Computed values

## hydrogen-terminated Si(001)-2×1 surface, reaction SiH3CH3(g) + H* → SiH2CH3* + H2(g) (exchange with a surface group; the two bonds swap partners) at a surface Ge atom next to Ge, periodic cell with a 2.36 nm² cross section
r2SCAN+rVV10 results
remark: not checked against measurements
energy of adsorption of the unreacted species (exothermic taken as negative): -0.25 eV
reaction energy from separated reactants to separated products: -0.33 eV
reaction energy ΔE_r before product desorption, referenced to the separated reactants: -0.35 eV
E_des of the gas-phase product: 0.02 eV

## La-doped tetragonal (P42/nmc) Hf₀.₅Zr₀.₅O₂ with La on 6.25% of cation sites and compensating vacancies on 1.56% of O sites, ε_xx = ε_yy = -2% referred to the polar phase's (111) plane, this phase's own lowest-energy orientation, one SQS realization, Hf₁₅Zr₁₅La₂O₆₃
r2SCAN+rVV10 results
remark: not checked against measurements; the tetragonal cell is distorted, and is tetragonal only on average
one third of the trace of the optical dielectric tensor: 4.82

## the reaction SiF2CH3* → CH3* + SiF2* on Si-terminated Mo3Si(110)
optB88-vdW//rev-vdW-DF2 results
remark: not checked against measurements
reaction energy E_rxn, non-interacting separate adsorbates: 0.21 eV

## gaseous Ru(CH3C(O)CHC(CH2)O)(acac)(CO)2, acac: acetylacetonate
ωB97X-D3(BJ) results
μ_tot: 3.26 D

## clean (111) surface of Cu₂O, vacancy left by removing a top Cu atom (originally bonded to 1 O) and putting 1 H in its place, lateral cell area of 1.24 nm²
rev-vdW-DF2//r2SCAN+rVV10 results
remark: not checked against measurements; its electronic state is in doubt
change in energy once the other metal atoms can change sites: -0.35 eV

## monoclinic gallium oxide, interstitial C diffusion, path: the lowest for long-range travel along one line, charge +4
hybrid DFT (HSE06) results
remark: not checked against measurements
migration energy barrier: 1.44 eV

## β-Si₃N₄(0001) surface terminated with 6.0 OH nm⁻² and 6.0 NH nm⁻², reaction N-H* + Hf(NMe2)4 → N-Hf(NMe2)3* + HNMe2 (Hf(NMe2)4 = tetrakis(dimethylamido)hafnium), lateral cell area 1.50 nm², under 10 Pa of gas
transition-state theory on ωB97M-V//r2SCAN+rVV10 results
remark: r2SCAN+rVV10 missed its lab check on sticking probabilities; an upper limit; from a constrained structure, not a true saddle; other bonds change too; the final products' energy is unknown; the product isn't quite the equation's; the slab has a lower form; with estimated vibrations
log10 of the net rate per site in s⁻¹ at 150 °C, for this reaction in the absence of competing ones: 1.1
log10 of the net rate per site in s⁻¹ at 250 °C, for this reaction in the absence of competing ones: 0.3
log10 of the net rate per site in s⁻¹ at 350 °C, for this reaction in the absence of competing ones: -0.2
log10 of the net rate per site in s⁻¹ at 450 °C, for this reaction in the absence of competing ones: -0.5

## gaseous SeCl(OMe), name: chloro(methoxo)selenium
ωB97M-V//ωB97X-D3(BJ) results
ΔE for cation relaxation from the neutral equilibrium structure: -0.34 eV
anion relaxation energy (E_relaxed − E_neutral geometry): -1.56 eV

## gas-phase bond fission of TeHBr yielding TeBr + H
ωB97M-V//ωB97X-D3(BJ) results
remark: not checked against measurements
bond dissociation energy at 0 K: 2.52 eV

## indium antimonide (InSb) (F-43m), 1/2[1-10](111) slip, shuffle set, ε_xx = ε_yy = +2% with x and y in the slip plane
LDA on r2SCAN geometries results
remark: not checked against measurements
unstable stacking energy, atoms relaxed only perpendicular to the fault plane: 683 mJ/m²

## In-Ga-Zn oxide (amorphous, 2:1:1 metal atomic ratio), O atom (of a hydroxyl; neighbours In at 2.18 Å (which has 5 O), In at 2.28 Å (6 O), In at 2.38 Å (5 O); H at 0.977 Å; 0.98 Å from the defect) at interstitial H (charge +1; as a hydroxyl; nearest metals In at 2.6 Å, Ga at 2.6 Å, In at 2.7 Å, Ga at 2.8 Å and In at 2.8 Å)
HSE06 ΔSCF on r2SCAN geometries results
remark: a learned potential made the glass; without the cell's charged background, about 0.2 eV higher per unit of positive charge
O 1s core-level binding energy shift relative to the O average in the defect-free film: 1.78 eV

## CsCl-type LuCd, r2SCAN-optimized geometry
r2SCAN with spin–orbit coupling + Boltzmann transport with a constant relaxation time results
remark: the same calculation in r2SCAN missed its lab check on Hall coefficients for a constant mean free path; the mean Hall coefficient's sign depends on the scattering that is assumed
ordinary Hall effect (OHE) coefficient at 295 K (weak field, negative for electrons): 0.934 ×10⁻¹⁰ m³/C

## amorphous In-Ga-Zn oxide (In:Ga:Zn = 1:4:1), Zn atom (bonded to 4 O at 1.99 to 2.03 Å), defect-free, quenched sample 2
LAK on r2SCAN geometries results
remark: such values missed their lab check; a learned potential made the glass
C_Q (e²qQ/h) of ⁶⁷Zn: 17.9 MHz

## α-alumina, Cl–N defect pair (Cl_O–N_O), in the q = +2 charge state
DFT (r2SCAN) results
O Bader charge (mean of 2 atoms, 3.6 Å from defect centre): -1.67 e
Bader charge of one Al atom 3.7 Å from the defect center: 2.49 e
Bader charge of one O atom 3.9 Å from the defect center: -1.66 e

## clean Rh(111), surface Rh atom (bonded to 9 Rh, and to Al of the adsorbate; level with the adsorbate-free surface's top heavy atom; one of 2 alike) beside the adsorbed product of the step AlCl3 → AlCl2* + Cl*, adsorbate coverage of 1.01 per nm²
r2SCAN+rVV10 results
remark: the product may have lower forms
smallest bond length d(Rh–Rh): 2.62 angstrom
upper end of the Rh–Rh bond-length range: 2.76 angstrom
substrate–adsorbate bond distance d(Rh–Al): 2.44 angstrom

## free pair of neutral hydrogen and vanadium atoms, ΔE = E_pair − ΣE_atom, lowest electronic state identified
scalar-relativistic MP2 results
remark: not checked against measurements
V(r = 0.05 Å): 4680.4 eV
V(r = 0.07 Å): 2980.5 eV
V(r = 0.1 Å): 1775.1 eV
V(r = 0.125 Å): 1257.6 eV
V(r = 0.15 Å): 939.2 eV
V(r = 0.2 Å): 577.7 eV

## Mo (Im-3m), Cr on Mo's site
DFT (r2SCAN) results
remark: the same calculation in PBEsol missed its lab check
one third of the trace of the isotropic elastic dipole tensor, Tr(P)/3 (positive if the defect expands the lattice): -5.9 eV

## amorphous InGaZnO4, Zn atom (with a share of the trapped electrons; neighbours O at 2.07, 2.09 and 2.11 Å; nearest metal Zn at 2.79 Å; 1.62 Å from the defect) at an O vacancy (charge 0; the missing O was bonded to 1 In and 3 Zn; nearest metals Zn at 1.6 Å, In at 1.7 Å, Zn at 1.8 Å, Zn at 2.8 Å and Zn at 3.3 Å)
DFT (r2SCAN) results
remark: not checked against measurements; a learned potential made the glass; includes a lasting rearrangement of the glass; with the core hole its sign may differ
initial-state chemical shift of the Zn 1s binding energy from its mean in the defect-free film: 1.08 eV
initial-state Zn 1s core-level binding energy shift relative to the same atom in the defect-free structure: 0.81 eV

## aqueous protolytic equilibrium [Pt(NH₃)(H₂O)₃]²⁺ ⇄ [Pt(NH₃)(OH)(H₂O)₂]⁺ + H⁺
LC-ωPBE-D3(BJ)/SMD//B3LYP-D4 with no outer waters and a literature proton hydration energy results
remark: the same calculation in ωB97M-V/SMD missed its lab check; the method's mean absolute error on like measurements is 4.1 log units
acid dissociation constant (pKa) at 25 °C: 1.4

## Ga dangling bond (backed by three N) with added F near the interface of Al2O3 on Al0.25Ga0.75N(0001), interface 1 (Al₂O₃ on Ga-polar Al₀.₂₅Ga₀.₇₅N(0001)), 0.8 Å into the Al₀.₂₅Ga₀.₇₅N
hybrid DFT (HSE06) results
remark: one site in one model; the passivant also bonds to other atoms
total spin magnetisation in charge state 0: 0.00 Bohr magnetons
length of the shortest bond formed by the F atom, with Ga, charge state 0: 1.835 angstrom
IAO charge of the F atom, charge state 0: -0.48 e

## clean W(110), reaction HfCp(NMe2)3 → C11H22HfN3* + H* (by C-H scission; HfCp(NMe2)3 = (cyclopentadienyl)tris(dimethylamido)hafnium) at a full inhibitor layer of 3-hexyne (bound by hexyne → C6H9* + ½ H2; 3.4 per nm²), lateral cell area 1.48 nm², under 10 Pa of gas
transition-state theory on optB88-vdW//r2SCAN+rVV10 results
remark: not checked against measurements; a product has no bond to the surface, and might desorb; with estimated vibrations
base-10 logarithm of the reverse rate coefficient in s⁻¹ at 250 °C: -2.9

## diffusion of the O vacancy along the (-111) twin boundary in monoclinic ZrO2, net charge +2 e
DD-PBE0 results
remark: not checked against measurements; no finite-size charge correction; the two grains differ in potential
migration energy along [101]: 0.84 eV
in-plane migration barrier perpendicular to [101]: 1.05 eV
lowest-direction migration energy relative to bulk: 0.10 eV

## nitrogen vacancy near the a-Al₂O₃/a-Si₃N₄ interface, a-Si₃N₄ side, 0.2 Å from interface 2, local coordination 2 Al + 2 Si
HISS results
remark: one site in one model; the defect moves or rebonds away from this site; includes a wider rearrangement of the stack; the same calculation in HSE06 missed its lab check
U_eff (q = +1): 0.47 eV

## AlN (wurtzite, overall cation-site occupancy: Mg 12.5%, Hf 12.5%, dopants in full columns along c), Al₃₆Mg₆Hf₆N₄₈ supercell, cell relaxed to zero stress, no domain walls
hybrid DFT (HSE06) results
remark: the same calculation in r2SCAN+rVV10 missed its lab check
33 component of the piezoelectric strain tensor d: 10.6 pm/V
31 component of the piezoelectric strain tensor d: -4.0 pm/V
15 component of the piezoelectric strain tensor d: -2.5 pm/V
effective piezoelectric coefficient d33,f of a clamped film along c: 7.23 pm/V

## gas-phase reaction AlH2(NHtBu) → AlH2(NH2) + Me2C=CH2
PBE0-D3(BJ) results
transition-state imaginary wavenumber (magnitude): 1331 cm⁻¹
length of the C-H bond being cleaved at the first-order saddle point: 1.667 angstrom
length of the N-C bond being cleaved at the first-order saddle point: 1.597 angstrom
d(N-H) of the forming bond in the transition state: 1.159 angstrom

## α-cristobalite SiO2(101) with 4.9 single silanols per nm², Si atom (in a molecule with no bond to the surface; bonded to 2 H and 2 N) of intact adsorbed SiH2(NHtBu)2, coverage 0.61 per nm²
r2SCAN+rVV10 results
shortest Si–H bond length: 1.47 angstrom
largest bond length d(Si–H): 1.48 angstrom
shortest Si–N bond length: 1.73 angstrom
largest bond length d(Si–N): 1.76 angstrom
height relative to the topmost heavy atom of the surface before adsorption: 1.9 angstrom

## gaseous IrCp(C2H4)2
ωB97M-V//PBE0-D3(BJ) results
multiplicity of the most stable spin state: 1

## MgO (Fm-3m), N on O's site, in its lowest form at each charge
DFT (r2SCAN) results
remark: the supercell may bias an open shell's anisotropy; not checked against measurements
strain derivative of the defect formation energy, dE_f/dε, for biaxial tension in the (001) plane, q = +1, E_F at the VBM: -61 meV/%
rate of change of the formation energy with uniaxial-stress tensile strain along [110], q = +1, Fermi energy at the valence band edge, lowest value over orientations: -54 meV/%
max ∂E_form/∂ε for [110] uniaxial stress, tension positive, maximum taken over orientations, charge state q = +1, ε_F = VBM: -4 meV/%

## the gas-phase dissociative electron attachment e⁻ + Si(OH)(OMe)2 → Si(OH)(OMe) + OCH3⁻
r2SCAN-D4//ωB97X-D3(BJ) results
remark: not checked against measurements
thermochemical onset at 0 K: 1.52 eV

## Ni vacancy on Al-terminated D513 Ni2Al3(0001), bulk-terminated, minimum-surface-energy termination
r2SCAN + transition-state theory with r2SCAN vibrations results
remark: this method missed its lab check on pure metals' adatoms; this ideal face wouldn't be stable in equilibrium
log10[D_defect (cm²/s)] at T = 300 °C: -19.9
log10 of the surface mass-transport diffusivity δD (cm³/s) at 100 °C, stoichiometric crystal: -44.3
log10 of the surface mass-transport diffusivity δD (cm³/s) at 300 °C, stoichiometric crystal: -31.7
log10 of the surface mass-transport diffusivity δD (cm³/s) at 400 °C, stoichiometric crystal: -28.2

## *SiHF₂ → *SiF₂ + *H over Ir(211)
harmonic transition-state theory on RPBE//rev-vdW-DF2 results
remark: the saddle is mainly another motion than the bond's breaking
log10(k_f/s⁻¹) at 200 °C: 12.2
log10(k_f/s⁻¹) at 300 °C: 12.2
log10(k_f/s⁻¹) at 400 °C: 12.2
300 °C reverse rate constant per site at unit coverages, log10(k/s⁻¹): 1.0

## bromellite (beryllium oxide), B incorporated on the Be sublattice, [defect] = 1×10²⁰ cm⁻³, q = +1, ignoring scattering from mobile carriers
r2SCAN + T-matrix and Boltzmann transport results
remark: this method missed its lab check on dopants that give free carriers
average phonon-defect scattering rate at 3 THz due to the mass difference only: 0.0019 ns⁻¹
average phonon-defect scattering rate at 4 THz due to the mass difference only: 0.0062 ns⁻¹
average phonon-defect scattering rate at 6 THz due to the mass difference only: 0.035 ns⁻¹
average phonon-defect scattering rate at 8 THz due to the mass difference only: 0.13 ns⁻¹
average phonon-defect scattering rate at 12 THz due to the mass difference only: 1.1 ns⁻¹
average phonon-defect scattering rate at 16 THz due to the mass difference only: 1.2 ns⁻¹